First-principles data

When the point defect Sb<sub>Y</sub> in C-type Y<sub>2</sub>O<sub>3</sub> (charge +1, spin 1/2, on the Y site with 6 O at a mean 2.28 Å, about C3 symmetry, nucleus: Y with 6 O at 2.24 to 2.32 Å, 4.02 Å from the atom with the most spin, mean of 3 alike) is calculated with r2SCAN on HSE06 geometries (remark: this charge is never the stable one; the isotropic part lacks core polarization), the isotropic hyperfine constant a of yttrium-89 is -3.54 MHz and the Y-89 axial HFCC b (A∥ = a<sub>iso</sub> + 2b) is -0.40 MHz.